Computed values

PET-OMat-S (machine-learned potential) predicts that a neutral Al vacancy (V_Al) (next to 8 Al, 2 Sc and 2 Ti) in ScTiAl6 [P4/mmm] (32-atom supercell, elemental reference states) has a defect formation energy of 1.25 eV.

hybrid DFT (HSE06) predicts that delafossite PdCoO2 has a N(E) within ~0.4 eV of E_F of 0.080 states/eV per atom.

r2SCAN+SOC predicts that Cd substituting for In (9-fold site) in AgIn5 [I4/mcm] (1 in 20) (remark: doubtful: it includes the strain energy of another functional's geometry) has a substitution energy of -0.05 eV.

hybrid DFT (HSE06) gives Y4Ag4SeS3Te4 [Pm] a mean bond length at the Se site for 7-fold coordination of 3.036 angstrom and a mean bond length at the S site for 7-fold coordination of 2.996 angstrom.

DFT (r2SCAN) gives a neutral Mg antisite on the Se site (Mg_Se) (6-fold site) in Ba3MgY3Se8 [R-3m] (30 atoms per supercell) a N(E) within ~0.4 eV of E_F of 0.314 states/eV per atom.

DFT (r2SCAN) predicts that Ta at a substitutional site (Ta_Ge) (site 2 of 2) in Ge [P43212] (doped with 8.33% tantalum) has an average bond length at the dopant site (4 nearest neighbors) of 2.680 angstrom and a ΔV/V (per-atom volumes) of -7.495 %.

BEEF-vdW gives Al2SiO5 [Cmcm] a harmonic mean of the directional hole effective masses of 2.205 m₀.

DFT (r2SCAN) predicts that substitutional Sn on the Al site (Sn_Al) in AlAs (doped with 12.5% tin) has a lattice parameter a of 5.738 angstrom, an average bond length at the dopant site (4 nearest neighbors) of 2.641 angstrom and a ΔV/V (per-atom volumes) of 3.269 %.

DFT (r2SCAN) predicts that Ge substituting for V in B2 VRu [Pm-3m] (6.25% Ge) (remark: doubtful: the cells may be in different spin or electronic states, so their differences needn't come from the stated change) has a N(E) within ~0.4 eV of E_F of 0.915 states/eV per atom.

r2SCAN+SOC gives YGa2Sb [P4/mmm] a N(E) within ~0.4 eV of E_F of 0.337 states/eV per atom.

hybrid DFT (HSE06) gives Ti2Nb5Mo [I4/mmm] a theoretical VBM–CBM gap of 0.00 eV.

r2SCANh predicts that glaserite-type K3ScV2O8 has a theoretical largest spacing between adjacent energy levels near the Fermi level of 4.469 eV and a theoretical HOMO-LUMO gap of 4.469 eV.